Calculated properties

[PET-OMat-S (machine-learned potential)] TiAl3-type Pd3In, calcium incorporated on the palladium sublattice (site 2 of 2), on 1 of 24 sublattice sites: substitution energy = -0.3 eV
[r2SCAN] GeSi3C3Sn in No. 5, boron incorporated on the carbon sublattice (site 4 of 4), on 1 of 12 sublattice sites: lattice constant a = 10.73 Å, lattice constant b = 4.824 Å, lattice constant c = 9.586 Å, mean distance from the doped site to its 4 nearest neighbours = 2.080 Å, change in volume per atom = 1.281 %